DFT results

DFT (LDA) run on CaBi2O6 (space group P42/mnm, #136), neutral vacant O site (site 1 of 2), 36-atom supercell finished: total spin magnetic moment of the cell = 0.000 μ_B, max. atomic spin moment ms = 0.000 μ_B
HLE16 run on Na3NpO4 (space group Fmmm, #69), F at the O position (site 2 of 3), 1 in every 16 substituted finished: total spin magnetic moment of the cell = 9.001 μ_B, max. atomic spin moment ms = 3.124 μ_B
DFT (r2SCAN) run on K2MnF6 (space group Fm-3m), Sr substituting for K, 1 in 8 finished: total spin magnetic moment of the cell = 13 μ_B, max. atomic spin moment ms = 2.815 μ_B
r2SCAN+D4 run on LiAgCl2 (space group P-4m2, #115), S at the Cl position, 1 in every 16 substituted finished: total spin magnetic moment of the cell = 1 μ_B, max. atomic spin moment ms = 0.414 μ_B
DFT (PBEsol) run on Li2MnF5 (space group C2/c, #15), Pt at the Mn position, 1 in every 4 substituted finished: total spin magnetic moment of the cell = 3 μ_B, max. atomic spin moment ms = 3.139 μ_B
DFT (PBEsol) run on CsGaS3 (space group P21/c, #14), neutral Ga interstitial, 40-atom supercell finished: total spin magnetic moment of the cell = 1 μ_B, max. atomic spin moment ms = 0.198 μ_B
LDA+U run on CuAuF5 (space group C2/c, #15), O at the F position (next to 1 Au), 1 in every 20 substituted finished: total spin magnetic moment of the cell = 5 μ_B, max. atomic spin moment ms = 0.790 μ_B
PBEsol+SOC run on SrHfO3 (space group Cmcm, #63), Re at the Sr position (8-fold site), 1 in every 8 substituted (remark: doubtful) finished: total spin magnetic moment of the cell = 2.795 μ_B, max. atomic spin moment ms = 2.310 μ_B, maximum magnitude of the site-projected orbital moment = 0.130 μ_B
v2-sregTM run on beta-NaFeO2-type MgSiN2, Mn at the Mg position, 1 in every 8 substituted finished: total spin magnetic moment of the cell = 4.985 μ_B, max. atomic spin moment ms = 4.262 μ_B
TASK run on LiNbO3-type ZnSnO3, Mo at the Sn position, 1 in every 8 substituted finished: total spin magnetic moment of the cell = 2 μ_B, max. atomic spin moment ms = 1.784 μ_B
DFT (PBEsol) run on Ca2ZrSnN4 (space group P2/m, #10), neutral vacant Ca site (site 1 of 2), 32-atom supercell (remark: doubtful: the moment doesn't fit the electron count, so bands are partly filled on this k-mesh) finished: total spin magnetic moment of the cell = 1.256 μ_B, max. atomic spin moment ms = 0.128 μ_B
DFT (PBEsol) run on TlCuHfSe3 (space group Cmcm), Cd substituting for Tl, 25% Cd (remark: doubtful) finished: total spin magnetic moment of the cell = 0.480 μ_B, max. atomic spin moment ms = 0.120 μ_B
optB88-vdW run on NaHF2 (space group R-3m, #166), Pb at the Na position, 1 in every 8 substituted finished: total spin magnetic moment of the cell = 1 μ_B, max. atomic spin moment ms = 0.645 μ_B
optB86b-vdW run on K2Li2RhO4 (space group C2/m, #12), Na at the Li position, 25% Na substitution finished: total spin magnetic moment of the cell = 2 μ_B, max. atomic spin moment ms = 0.579 μ_B
DFT (PBEsol) run on Ba2LaRuO6 (space group P-1, #2), As at the O position (site 3 of 3), 1 in every 18 substituted (remark: not the ground state) finished: total spin magnetic moment of the cell = 8 μ_B, max. atomic spin moment ms = 1.483 μ_B
DFT (r2SCAN) run on Cd5ZnS5Te (space group P3m1, #156), Tl at the Cd position (site 3 of 5), 1 in every 20 substituted (remark: doubtful: the moment doesn't fit the electron count, so bands are partly filled on this k-mesh) finished: total spin magnetic moment of the cell = 0.778 μ_B, max. atomic spin moment ms = 0.168 μ_B
DFT (r2SCAN) run on CuTi2O5 (space group C2/c), neutral O vacancy (4-fold site), 32-atom cell (remark: doubtful) finished: total spin magnetic moment of the cell = 2 μ_B
hybrid DFT (HSE06) run on Cs2PbSbH (space group P21/m, #11), Sn at the Sb position, 1 in every 8 substituted finished: total spin magnetic moment of the cell = 1 μ_B, max. atomic spin moment ms = 0.364 μ_B
r2SCAN+D4 run on Mg2ZnS2Se (space group Cmc21), Ga substituting for Zn, 1 in 8 finished: total spin magnetic moment of the cell = 1 μ_B, max. atomic spin moment ms = 0.271 μ_B
MS0 run on BaCrSeO6 (space group C2, #5), neutral O interstitial, 27-atom supercell finished: total spin magnetic moment of the cell = 6.001 μ_B, max. atomic spin moment ms = 1.996 μ_B
DFT (r2SCAN) run on beta-MgMoO4 (space group C2/m), Ag substituting for Mg (site 1 of 2), 1 in 4 finished: total spin magnetic moment of the cell = 1 μ_B, max. atomic spin moment ms = 0.492 μ_B
WC run on TiS2 (space group I41/amd), Mn substituting for Ti, 1 in 8 finished: total spin magnetic moment of the cell = 2.958 μ_B, max. atomic spin moment ms = 2.618 μ_B
TASK run on AgBC4N4 (space group P-43m), Cl substituting for C, 6.25% Cl finished: total spin magnetic moment of the cell = 1 μ_B, max. atomic spin moment ms = 1.141 μ_B
r2SCAN+D3(BJ)-ATM run on HfAt4 (space group P-1, #2), neutral vacant At site (1-fold site), 30-atom supercell finished: total spin magnetic moment of the cell = 1 μ_B, max. atomic spin moment ms = 0.323 μ_B